Simulation summary

Q: What does r²SCAN+rVV10 give for a surface Hf atom (bonded to 6 O, and to O of the adsorbate; 1.5 Å below the adsorbate-free surface's top heavy atom; one of 2 alike) beside intact adsorbed Ti(OiPr)4 on hydroxylated monoclinic HfO2(-111), with 2.3 terminal OH and 2.3 bridging OH per nm² (coverage 0.57 per nm²)?
A: The length of the shortest hafnium–oxygen bond is 2.03 Å, the longest Hf–O bond is 2.23 Å and the Hf–O bond length to the adsorbate is 2.14 Å.